Calculations on an O atom (bonded to 2 In and 2 Zn at 2.01 to 2.14 Å) in amorphous In-Zn-O with In:Zn = 1:3 (defect-free, quenched sample 2) with HSE06 on r2SCAN geometries (remark: such values missed their lab check; a learned potential made the glass) yield an oxygen-17 quadrupolar coupling C_Q of -2.29 MHz.
With LAK on r2SCAN geometries, we obtain for an O atom (bonded to 1 In, 1 Ga and 1 Zn; 3.43 Å from the defect) at an O vacancy holding one H (charge -1; as H on metal; the missing O was bonded to 3 In; nearest metals In at 1.5 Å, In at 2.2 Å, Ga at 2.5 Å, In at 2.7 Å and In at 3.5 Å) in In-Ga-Zn oxide (amorphous, 3:1:2 metal atomic ratio) (remark: such values missed their lab check; a learned potential made the glass; it may ionize in a larger cell; metals trap two of the electrons, and in HSE06 such forms are almost never as stable as charge +1; includes a lasting rearrangement of the glass) an oxygen-17 quadrupolar coupling C_Q of 2.83 MHz.
Calculations on an O atom (bonded to 3 In and 1 Zn at 1.98 to 2.28 Å) in amorphous In-Ga-Zn oxide (In:Ga:Zn = 5:1:6) (defect-free, quenched sample 3) with r2SCAN (remark: such values missed their lab check; a learned potential made the glass) yield an oxygen-17 quadrupolar coupling C_Q of 3.00 MHz and a ηQ of 0.75.
Calculations on an O atom (bonded to 3 In and 1 Ga; to 4 In without the defect; 2.70 Å from the defect) at interstitial H (charge -1; as H on metal; nearest metals In at 1.9 Å, In at 1.9 Å, In at 2.8 Å, In at 3.0 Å and In at 3.3 Å) in amorphous In-Ga-O with In:Ga = 2:1 with LAK on r2SCAN geometries (remark: such values missed their lab check; a learned potential made the glass; usually not the lowest form at this charge; includes a lasting rearrangement of the glass) yield an oxygen-17 quadrupolar coupling C_Q of -1.68 MHz.
With HSE06 on r2SCAN geometries, we obtain for an O atom (bonded to 2 Ga and 1 Zn; 3.50 Å from the defect) at an O vacancy holding one H (charge -1; as H on metal; the missing O was bonded to 1 In and 3 Zn; nearest metals Zn at 1.7 Å, Zn at 1.9 Å, Zn at 2.6 Å, In at 3.1 Å and Ga at 3.3 Å) in a-InGaZnO4 (remark: such values missed their lab check; a learned potential made the glass; metals trap two of the electrons, and in HSE06 such forms are almost never as stable as charge +1) an oxygen-17 quadrupolar coupling C_Q of 5.31 MHz.
With r2SCAN with semicore states, we obtain for an O atom (bonded to 3 In and 1 Zn at 1.95 to 2.28 Å) in amorphous In-Zn-O with In:Zn = 1:1 (defect-free, quenched sample 1) (remark: such values missed their lab check; a learned potential made the glass) an oxygen-17 quadrupolar coupling C_Q of 2.07 MHz.
With r2SCAN, we obtain for an O atom (bonded to 1 In and 2 Zn; 3.23 Å from the defect) at interstitial H (charge -1; as a hydroxyl; nearest metals Zn at 2.4 Å, Zn at 2.5 Å, In at 2.8 Å, In at 2.9 Å and In at 2.9 Å) in In-Ga-Zn oxide (amorphous, 2:2:1 metal atomic ratio) (remark: such values missed their lab check; a learned potential made the glass; metals trap two of the electrons, and in HSE06 such forms are almost never as stable as charge +1; includes a lasting rearrangement of the glass) an oxygen-17 quadrupolar coupling C_Q of 4.91 MHz and a ηQ of 0.70.
With HSE06 on r2SCAN geometries, we obtain for an O atom (bonded to 2 In, 1 Ga and 1 Zn at 1.93 to 2.14 Å) in In-Ga-Zn oxide (amorphous, 2:1:2 metal atomic ratio) (defect-free, quenched sample 1) (remark: such values missed their lab check; a learned potential made the glass) an oxygen-17 quadrupolar coupling C_Q of -1.95 MHz.
Calculations on an O atom (bonded to 3 In and 1 Ga; 3.19 Å from the defect) at an O vacancy (charge 0; the missing O was bonded to 1 In and 3 Ga; nearest metals In at 1.5 Å, Ga at 1.6 Å, Ga at 2.7 Å, Ga at 2.7 Å and Ga at 3.1 Å) in amorphous In-Ga-O with In:Ga = 1:1 with LAK on r2SCAN geometries (remark: such values missed their lab check; a learned potential made the glass; includes a lasting rearrangement of the glass) yield an oxygen-17 quadrupolar coupling C_Q of 3.36 MHz.
Calculations on an O atom (bonded to 2 In and 2 Zn at 1.95 to 2.21 Å) in amorphous In-Ga-Zn oxide (In:Ga:Zn = 2:1:1) (defect-free, quenched sample 5) with HSE06 on r2SCAN geometries (remark: such values missed their lab check; a learned potential made the glass) yield an oxygen-17 quadrupolar coupling C_Q of 1.04 MHz.
With r2SCAN with semicore states, we obtain for an O atom (bonded to 4 In at 2.08 to 2.40 Å) in amorphous In2O3 (defect-free, quenched sample 4) (remark: such values missed their lab check; a learned potential made the glass) an oxygen-17 quadrupolar coupling C_Q of -1.30 MHz.
With r2SCAN, we obtain for an O atom (bonded to 2 In and 1 Ga; 3.45 Å from the defect) at an O vacancy (charge 0; the missing O was bonded to 2 In and 1 Ga; nearest metals Ga at 1.6 Å, In at 2.0 Å, In at 2.2 Å, Ga at 3.0 Å and In at 3.5 Å) in amorphous In-Ga oxide (In:Ga = 3:1) (remark: such values missed their lab check; a learned potential made the glass) an oxygen-17 quadrupolar coupling C_Q of 6.11 MHz and a ηQ of 0.30.
With r2SCAN, we obtain for an O atom (bonded to 1 In and 2 Zn; to 2 In and 2 Zn without the defect; 2.02 Å from the defect) at interstitial H (charge -1; as a hydroxyl; nearest metals Zn at 2.4 Å, Ga at 2.5 Å, Zn at 3.0 Å, In at 3.2 Å and Ga at 3.3 Å) in amorphous In-Ga-Zn oxide (In:Ga:Zn = 4:2:3) (remark: such values missed their lab check; a learned potential made the glass; it may ionize in a larger cell; metals trap two of the electrons, and in HSE06 such forms are almost never as stable as charge +1; includes a lasting rearrangement of the glass; the sign means little, as η is near 1) an oxygen-17 quadrupolar coupling C_Q of 3.01 MHz and a ηQ of 0.90.
With HSE06 on r2SCAN geometries, we obtain for an O atom (bonded to 2 In and 2 Zn; 2.54 Å from the defect) at an O vacancy (charge 0; the missing O was bonded to 2 In and 1 Zn; nearest metals In at 2.0 Å, Zn at 2.1 Å, In at 2.6 Å, In at 2.7 Å and Ga at 3.4 Å) in In-Ga-Zn oxide (amorphous, 3:1:1 metal atomic ratio) (remark: such values missed their lab check; a learned potential made the glass; it may ionize in a larger cell) an oxygen-17 quadrupolar coupling C_Q of -1.51 MHz.
Calculations on an O atom (bonded to 1 In and 2 Ga; 2.83 Å from the defect) at an O vacancy holding two H (charge 0; as two H on metals; the missing O was bonded to 1 In, 2 Ga and 1 Zn; nearest metals Zn at 1.9 Å, Ga at 2.0 Å, In at 2.2 Å, Ga at 3.0 Å and Ga at 3.2 Å) in In-Ga-Zn oxide (amorphous, 1:2:1 metal atomic ratio) with LAK on r2SCAN geometries (remark: such values missed their lab check; a learned potential made the glass; includes a lasting rearrangement of the glass) yield an oxygen-17 quadrupolar coupling C_Q of 4.67 MHz.
Calculations on an O atom (bonded to 1 Ga and 3 Zn; 3.15 Å from the defect) at interstitial H (charge -1; as a hydroxyl; nearest metals Zn at 2.5 Å, Zn at 2.5 Å, Zn at 2.6 Å, Zn at 2.8 Å and Zn at 3.0 Å) in amorphous In-Ga-Zn oxide (In:Ga:Zn = 1:3:6) with r2SCAN (remark: such values missed their lab check; a learned potential made the glass; it may ionize in a larger cell; metals trap two of the electrons, and in HSE06 such forms are almost never as stable as charge +1; the sign means little, as η is near 1) yield an oxygen-17 quadrupolar coupling C_Q of 2.74 MHz and a ηQ of 0.93.